SrAl₂C₂ (P-3m1, #164); G0W0 from r2SCAN (with r2SCAN's spin-orbit coupling added); theoretical G0W0+SOC direct band gap: 2.26 eV; theoretical minimum direct gap minus fundamental gap from G0W0 with spin-orbit coupling: 1.00 eV
ZnBeSe2 (I-42d); G0W0 from r2SCAN (with r2SCAN's spin-orbit coupling added); theoretical G0W0+SOC direct band gap: 4.02 eV; theoretical minimum direct gap minus fundamental gap from G0W0 with spin-orbit coupling: 0.00 eV
lead(II) fluoride (PbF₂) (Fm-3m, #225); G0W0 from r2SCAN (with r2SCAN's spin-orbit coupling added); theoretical G0W0+SOC direct band gap: 6.88 eV; theoretical minimum direct gap minus fundamental gap from G0W0 with spin-orbit coupling: 0.15 eV
RbWSbO₆ (Ima2, #46); G0W0 from r2SCAN (with r2SCAN's spin-orbit coupling added); theoretical G0W0+SOC direct band gap: 5.06 eV; theoretical minimum direct gap minus fundamental gap from G0W0 with spin-orbit coupling: 0.12 eV
ordered MgTe₀.₂₅Se₀.₇₅ (R3m, #160); G0W0 from r2SCAN (with r2SCAN's spin-orbit coupling added); theoretical G0W0+SOC direct band gap: 3.12 eV; theoretical minimum direct gap minus fundamental gap from G0W0 with spin-orbit coupling: 0.00 eV
ThMo6Se8 (R-3); G0W0 from r2SCAN (with r2SCAN's spin-orbit coupling added); theoretical G0W0+SOC direct band gap: 1.08 eV; theoretical minimum direct gap minus fundamental gap from G0W0 with spin-orbit coupling: 0.13 eV
LiBiI₄ (P2/m, #10); G0W0 from r2SCAN (with r2SCAN's spin-orbit coupling added); theoretical G0W0+SOC direct band gap: 2.47 eV; theoretical minimum direct gap minus fundamental gap from G0W0 with spin-orbit coupling: 0.10 eV
1T-hafnium disulphide (P-3m1, #164); G0W0 from r2SCAN (with r2SCAN's spin-orbit coupling added); theoretical G0W0+SOC direct band gap: 3.06 eV; theoretical minimum direct gap minus fundamental gap from G0W0 with spin-orbit coupling: 0.85 eV
Ca₃Al₂Ge₃O₁₂ (I4₁/acd, #142); G0W0 from r2SCAN (with r2SCAN's spin-orbit coupling added); theoretical G0W0+SOC direct band gap: 6.45 eV; theoretical minimum direct gap minus fundamental gap from G0W0 with spin-orbit coupling: 0.00 eV
MoTeSe (Pnma); G0W0 from r2SCAN (with r2SCAN's spin-orbit coupling added); theoretical G0W0+SOC direct band gap: 1.38 eV; theoretical minimum direct gap minus fundamental gap from G0W0 with spin-orbit coupling: 0.08 eV
Ga3AlN4 (P63mc); G0W0 from r2SCAN (with r2SCAN's spin-orbit coupling added); theoretical G0W0+SOC direct band gap: 4.16 eV; theoretical minimum direct gap minus fundamental gap from G0W0 with spin-orbit coupling: 0.00 eV
Ra₂ZrTiO₆ (Fm-3m, #225); G0W0 from r2SCAN (with r2SCAN's spin-orbit coupling added); theoretical G0W0+SOC direct band gap: 4.03 eV; theoretical minimum direct gap minus fundamental gap from G0W0 with spin-orbit coupling: 0.00 eV
Sr₂AlSiBO₇ (P2₁, #4); G0W0 from r2SCAN (with r2SCAN's spin-orbit coupling added); theoretical G0W0+SOC direct band gap: 7.69 eV; theoretical minimum direct gap minus fundamental gap from G0W0 with spin-orbit coupling: 0.29 eV
LN-type zinc metastannate; G0W0 from r2SCAN (with r2SCAN's spin-orbit coupling added); theoretical G0W0+SOC direct band gap: 3.56 eV; theoretical minimum direct gap minus fundamental gap from G0W0 with spin-orbit coupling: 0.00 eV
lutetium stannate (Lu₂Sn₂O₇) (Fd-3m, #227); G0W0 from r2SCAN (with r2SCAN's spin-orbit coupling added); theoretical G0W0+SOC direct band gap: 5.04 eV; theoretical minimum direct gap minus fundamental gap from G0W0 with spin-orbit coupling: 0.00 eV
tribarium silicate (Ba₃SiO₅) (I4/mcm, #140); G0W0 from r2SCAN (with r2SCAN's spin-orbit coupling added); theoretical G0W0+SOC direct band gap: 5.74 eV; theoretical minimum direct gap minus fundamental gap from G0W0 with spin-orbit coupling: 0.03 eV
Be₂SnSiP₄ (I-4, #82); G0W0 from r2SCAN (with r2SCAN's spin-orbit coupling added); theoretical G0W0+SOC direct band gap: 2.08 eV; theoretical minimum direct gap minus fundamental gap from G0W0 with spin-orbit coupling: 0.22 eV
alpha-bismuth niobate; G0W0 from r2SCAN (with r2SCAN's spin-orbit coupling added); theoretical G0W0+SOC direct band gap: 4.52 eV; theoretical minimum direct gap minus fundamental gap from G0W0 with spin-orbit coupling: 0.05 eV
tin(IV) pyrophosphate (SnP₂O₇) (P6₃/m, #176); G0W0 from r2SCAN (with r2SCAN's spin-orbit coupling added); theoretical G0W0+SOC direct band gap: 8.02 eV; theoretical minimum direct gap minus fundamental gap from G0W0 with spin-orbit coupling: 0.01 eV
In₂Te₃Se₂ (C2/m, #12); G0W0 from r2SCAN (with r2SCAN's spin-orbit coupling added); theoretical G0W0+SOC direct band gap: 1.48 eV; theoretical minimum direct gap minus fundamental gap from G0W0 with spin-orbit coupling: 0.31 eV
Cs₃RbPb₂Ge₂ (C2, #5); G0W0 from r2SCAN (with r2SCAN's spin-orbit coupling added); theoretical G0W0+SOC direct band gap: 1.63 eV; theoretical minimum direct gap minus fundamental gap from G0W0 with spin-orbit coupling: 0.13 eV
BiMgCdAlTe2 (Imm2); G0W0 from r2SCAN (with r2SCAN's spin-orbit coupling added); theoretical G0W0+SOC direct band gap: 0.70 eV; theoretical minimum direct gap minus fundamental gap from G0W0 with spin-orbit coupling: 0.03 eV
4H-gallium(III) nitride; G0W0 from r2SCAN (with r2SCAN's spin-orbit coupling added); theoretical G0W0+SOC direct band gap: 3.38 eV; theoretical minimum direct gap minus fundamental gap from G0W0 with spin-orbit coupling: 0.00 eV
K2Sn2O3 (I213); G0W0 from r2SCAN (with r2SCAN's spin-orbit coupling added); theoretical G0W0+SOC direct band gap: 2.39 eV; theoretical minimum direct gap minus fundamental gap from G0W0 with spin-orbit coupling: 0.03 eV
KBaPbTaO₆ (F-43m, #216); G0W0 from r2SCAN (with r2SCAN's spin-orbit coupling added); theoretical G0W0+SOC direct band gap: 3.58 eV; theoretical minimum direct gap minus fundamental gap from G0W0 with spin-orbit coupling: 0.05 eV
bismuth trichloride (BiCl₃) (R-3c, #167); G0W0 from r2SCAN (with r2SCAN's spin-orbit coupling added); theoretical G0W0+SOC direct band gap: 2.65 eV; theoretical minimum direct gap minus fundamental gap from G0W0 with spin-orbit coupling: 0.00 eV
Mg₃Si₂Te₆ (R-3, #148); G0W0 from r2SCAN (with r2SCAN's spin-orbit coupling added); theoretical G0W0+SOC direct band gap: 2.37 eV; theoretical minimum direct gap minus fundamental gap from G0W0 with spin-orbit coupling: 0.00 eV
barium indium tantalate (Ba₂InTaO₆) (Fm-3m, #225); G0W0 from r2SCAN (with r2SCAN's spin-orbit coupling added); theoretical G0W0+SOC direct band gap: 6.31 eV; theoretical minimum direct gap minus fundamental gap from G0W0 with spin-orbit coupling: 0.00 eV
cinnabar-type cadmium telluride; G0W0 from r2SCAN (with r2SCAN's spin-orbit coupling added); theoretical G0W0+SOC direct band gap: 1.18 eV; theoretical minimum direct gap minus fundamental gap from G0W0 with spin-orbit coupling: 0.09 eV
Ca₂PbGeTe₄ (Cmmm, #65); G0W0 from r2SCAN (with r2SCAN's spin-orbit coupling added); theoretical G0W0+SOC direct band gap: 0.66 eV; theoretical minimum direct gap minus fundamental gap from G0W0 with spin-orbit coupling: 0.00 eV
NaCdSb (Pbca, #61); G0W0 from r2SCAN (with r2SCAN's spin-orbit coupling added); theoretical G0W0+SOC direct band gap: 0.20 eV; theoretical minimum direct gap minus fundamental gap from G0W0 with spin-orbit coupling: 0.00 eV
SiPO₃N (P1, #1); G0W0 from r2SCAN; theoretical G0W0+SOC direct band gap: 8.58 eV; theoretical minimum direct gap minus fundamental gap from G0W0 with spin-orbit coupling: 0.00 eV